Calculated properties

According to DFT-PBEsol, rhombohedral InGa$_3$As$_2$Sb$_2$ (R3m) has a volume of 27.0 Å³/atom.

According to PET-OMAD-S (machine-learned potential), rhombohedral ZrTi$_2$VN$_4$ (R3m) has a volume of 9.7 Å³/atom.